Within PBEsol, the platinum iron silicide Pt₂FeSi (Fmmm, orthorhombic) is found to have an electronic density of states near the Fermi level (within about 0.2 eV) of 0.486 states/eV per atom, an electron spin polarization in an energy window around EF of -32.20 % and a maximum spin magnetic moment on a single atom of 2.296 μB.
Within PBEsol, Pb₄Hg₂S₅Se (P3m1, trigonal) (at the lattice parameters of Cd₄Hg₂S₅Se) is found to have an electronic density of states near the Fermi level (within about 0.4 eV) of 0.190 states/eV per atom.